Simulation summary

| crystal | symmetry | system | method | remark | result |
|---|---|---|---|---|---|
| threefold-coordinated Ge atom with one dangling bond and three Ge neighbours, near the interface between GeO2 and Ge(001) | - | 0.9 Å into the Ge from interface 1, total charge 0, reaction: Ge-Cl + H2O → Ge-OH + HCl | RPBE | one path at one site in one model; not checked against measurements | reactant-state energy measured from the neutral passivated site and a gas-phase H2O molecule at infinite separation 0.57 eV; E_TS − [E(neutral passivated site) + E(H2O, gas)] 1.41 eV |
| VOF2(OH)2²⁻ (aq) | - | doublet, trigonal-bipyramidal | ωB97M-V/SMD//B3LYP-D4 with 12 explicit outer waters | - | net IAO charge on the outer-sphere waters -0.59 e |
| amorphous HfO2 with 6.7 OH per nm² | - | S atom (in a molecule with no bond to the surface; bonded to 3 O and C) of intact adsorbed MeSO3H, coverage 0.84 per nm² | PBEsol ΔSCF on r²SCAN+rVV10 geometries | its lab check passed, but had no case like this; one small patch, and a learned potential made the glass; at best metastable, as a reacted form is lower | BE(S 2p3/2) relative to E_vac of the surface prior to adsorption (single-line experimental calibration) 172.89 eV |
| gaseous Co(CO)(NO)(NMe3) | - | name: carbonyl(nitrosyl)(trimethylamine)cobalt | ωB97M-V without VV10//ωB97X-D3(BJ) | spin-contaminated | molecular dipole moment 6.73 D |
| alpha-alumina | - | Cl(O)-C(O) pair, charge 0, spin 1/2, about C1 symmetry, nucleus: Al with 5 O at 1.86 to 2.08 Å and 1 C at 1.90 Å, 1.9 Å from the atom with the most spin | DD-PBE0 on HSE06 geometries | - | aluminum-27 nuclear quadrupole coupling eQV_zz/h -15.5 MHz; Voronoi atomic spin population ρ 0.018 electrons |
| gaseous Ga(O)Me | - | name: methyloxogallium | binary-encounter-Bethe (BEB) theory on G0W0 levels//ωB97X-D3(BJ) | this method missed its lab check | σ_max (total electron-impact ionization) 8.12 Å² |
| beta-gallium oxide | - | N(O)-Ge(Ga) pair, charge +1, spin 1/2, on the Ga site with 4 O at a mean 1.84 Å and the O site with 3 Ga at a mean 1.87 Å, about C1 symmetry, nucleus: Ga with 4 O at 1.82 to 1.87 Å, 3.39 Å from the atom with the most spin | PBEsol on HSE06 geometries | the isotropic part lacks core polarization | A_iso(⁶⁹Ga) -11.8 MHz; anisotropic part (A∥ − a_iso)/2 of the ⁶⁹Ga hyperfine interaction 0.49 MHz |
| α-cristobalite SiO2(101) with 4.9 single silanols per nm² | - | gain peak (mostly the O-H stretch of hydrogen-bonded OH bonded to Si; the higher in wavenumber of 2 such) in the infrared difference spectrum (after less before, reacting groups only, field normal to the surface, 20 cm-1 line width) of the step Al-O-H* + Hf(NMe2)4 → Al-O-Hf(NMe2)3* + HNMe2 (earlier: AlMe3 monomer binds at O-H and loses Me as CH4, then H2O replaces the grafted group's Me with OH, releasing CH4 (twice)), 1.6 nm² cell | r²SCAN+rVV10 | not checked against measurements; the product may have lower forms | ΔI_IR gained per cell (equal-height single line) 200 km/mol |
| the reaction Al(CH3)BrCl* → Al(CH3)Cl* + Br* on Al-terminated D023-ZrAl3(110) | - | - | rev-vdW-DF2 | this method puts whole depositions too far uphill | ΔE_r (each adsorbed species calculated separately) -0.06 eV |
| amorphous indium-gallium oxide (2:1 In:Ga) | - | O atom (bonded to 1 In and 2 Ga; 2.79 Å from the defect) at an O vacancy with one H 2.8 Å away (charge -1; as H on metal; the missing O was bonded to 2 In and 2 Ga; the metals nearest to the vacant site are In at 1.8 Å, Ga at 1.9 Å, In at 2.2 Å, Ga at 2.5 Å and Ga at 3.6 Å) | HSE06 on r²SCAN geometries | such values missed their lab check; a learned potential made the glass; metals trap two of the electrons, and in HSE06 such forms are almost never as stable as charge +1; includes a lasting rearrangement of the glass | C_Q(¹⁷O) 4.58 MHz |
| ZrF4(100) in the β phase | - | reaction Zr* + 4 F* + 2 Hacnac(g) → Zr vacancy + ZrF2(acnac)2(g) + 2 HF(g) (acnac = 4-iminopent-2-en-2-olate) at a top Zr atom (originally bonded to 6 F), periodic surface cell, 1.54 nm² in area | RPBE//r²SCAN+rVV10 | r2SCAN+rVV10 missed its lab check on which materials etch | total reaction energy per atom removed 1.28 eV |
| beta-silicon nitride | P63/m | Si(N)-Mg(Si) pair, N site, CN = 3 (Si), d_avg = 1.74 Å, M = 1 μB (q = -2), 0 μB (q = -3) | r2SCAN | the pair isn't bound at some charges; such values missed their lab check | reorganization energy in charge state -2, from the optimized geometry of charge state -3 1.10 eV; Huang–Rhys factor for lattice relaxation after the charge-state change -3 → -2, evaluated in charge state -2 27; effective phonon energy at charge -2, -2/-3 configuration coordinate 36 meV; reorganization energy in charge state -3, from the optimized geometry of charge state -2 1.09 eV; Huang–Rhys factor for lattice relaxation after the charge-state change -2 → -3, evaluated in charge state -3 23; effective phonon energy at charge -3, -2/-3 configuration coordinate 42 meV |
| gaseous HfCpBr3 | - | name: tribromo(cyclopentadienyl)hafnium | G0W0@ωB97X-D3(BJ)//ωB97X-D3(BJ) | not checked against measurements | vertical ionization energy from occupied level 7 (counted from the HOMO, degenerate levels as one) 12.1 eV; vertical ionization energy from occupied level 8 (counted from the HOMO, degenerate levels as one) 14.1 eV; vertical ionization energy from occupied level 9 (counted from the HOMO, degenerate levels as one) 14.6 eV; vertical ionization energy from occupied level 10 (counted from the HOMO, degenerate levels as one) 14.8 eV; vertical ionization energy from occupied level 11 (counted from the HOMO, degenerate levels as one) 18.5 eV; vertical ionization energy from occupied level 12 (counted from the HOMO, degenerate levels as one) 19.0 eV |
| Cl-covered Si(110) | - | neutral Te atom on Si's site, 1.25 nm² cell | r²SCAN+rVV10 | includes the strain of a crowded layer | bond-averaged d(Te–host) for Te in the surface atomic layer 2.64 Å; mean Te–host bond distance with Te in the 2nd atomic layer 2.64 Å; bond length averaged over all bonds from a third-atomic-layer Te atom to the host lattice 2.69 Å; mean length of the Te atom's bonds to the host in the fourth atomic layer 2.69 Å; mean Te-host bond distance (Te in the 6th atomic layer) 2.68 Å; ⟨d(Te–host)⟩, top layer, site's Cl removed 2.58 Å |
| isolated slab with 8 metal-atom layers built from bulk P42/nmc Hf0.5Zr0.5O2 in the (112) orientation | - | hkl for a 3.6 × 3.6 × 5.2 Å cell, Hf/Zr planes alternating, 1 × (O → 2 F) per face per 37 Å² | r²SCAN+rVV10 | not checked against measurements; it may have no barrier to the lower form; only metastable; the k-mesh can miss a band edge | bulk-based electron affinity of the surface with the higher vacuum level 4.28 eV; electron affinity from the bulk CBM at the surface with the lower vacuum level 4.06 eV |
| polar Pca2₁ HfO2 with cation-site fractions of 3.12% La and 3.12% V | - | zero stress, single Hf30LaVO64 SQS, lowest-energy unconstrained switching path found, 32 f.u. reversed | r2SCAN | not checked against measurements | energy barrier for polarization reversal 39.1 meV per formula unit |